DFT results

At the r2SCAN+D3(BJ) level, Ga4TeSe3 (space group P-3m1) (ordering with P-3m1 symmetry, 17% of pairs unlike) shows an electron effective mass of 0.15 m0. According to optB86b-vdW, SnGe2S3 (space group Cm) (remark: doubtful: the gap is so narrow that the bands may be inverted) has an electron effective mass of 0.29 m0. At the SCAN level, Zr4Pt3NiGe4 (space group R3m) shows an electron effective mass of 1.32 m0. According to PBE, Cr2AgK3O8 (space group P-3m1) (remark: doubtful) has an electron effective mass of 2.64 m0. At the PBEsol level, Ta2YScO8 (space group C2) (remark: doubtful) shows an electron effective mass of 1.37 m0. At the PBE+D3(BJ) level, Al4AsSb3 (space group I-42m) (+2.4% biaxial strain parallel to (001)) shows an electron effective mass of 0.16 m0. At the LDA level, Ga4InN5 (space group R3m) (+1.5% biaxial strain parallel to (0001)) shows an electron effective mass of 0.12 m0. At the PBE level, AlBP2 (space group P3m1) (+2% biaxial strain in the (0001) plane) shows an electron effective mass of 0.41 m0. According to PBEsol, InGa4P3As2 (space group R3m) has an electron effective mass of 0.06 m0. At the PBEsol level, pyrochlore calcium pyrotantalate (+1.5% biaxial strain parallel to (111)) shows an electron effective mass of 0.71 m0. According to LDA, GaInCdTe4 (space group P222) has an electron effective mass of 0.11 m0. At the revPBE+D3 level, ZnCdMg6Se8 (space group Cmmm) shows an electron effective mass of 0.24 m0. According to PBEsol, Zn8CdMgO10 (space group P3m1) (uniaxial [1-100] strain of +1%) (remark: doubtful: the gap is so narrow that the bands may be inverted) has an electron effective mass of 0.15 m0. At the r2SCAN+D3(BJ) level, W2Mo2S7Se (space group Pm) (-2.4% biaxial strain in the (001) plane, other dimensions held) (remark: doubtful) shows an electron effective mass of 0.69 m0. At the r2SCAN level, Zn2MgTe3 (space group Imm2) shows an electron effective mass of 0.14 m0. According to PBEsol, Ta2O5 (tantala) (space group Cmmm) (remark: doubtful) has an electron effective mass of 0.38 m0. According to PBE+D3, Cd2Zn6SeS5Te2 (space group Cmm2) (+1% biaxial strain in the (001) plane) has an electron effective mass of 0.12 m0. According to PBEsol, bütschliite CaK2C2O6 has an electron effective mass of 0.87 m0. At the PBEsol level, LaGe2TaO8 (space group I-4m2) shows an electron effective mass of 0.43 m0. At the LDA level, CdZn3S2Se2 (space group P3m1) (-1.2% biaxial strain in the (0001) plane) shows an electron effective mass of 0.08 m0. At the SCAN level, SnSiO4 (space group Pmn21) shows an electron effective mass of 0.32 m0. According to r2SCAN, HfAlLuO5 (space group Amm2) has an electron effective mass of 0.56 m0. According to PBEsol, KYSn2O6 (space group Amm2) (at 2.5 GPa) has an electron effective mass of 0.24 m0. At the PBE+D3(BJ) level, AuInCl4 (space group C2/m) (at 2 GPa) shows an electron effective mass of 0.38 m0.